trigonal W2MoSe2S4 (#156); r2SCAN+rVV10; 3p-projected electron count per S site in the occupied bands 4.3; occupied S 3p band center relative to the valence band maximum -4.14 eV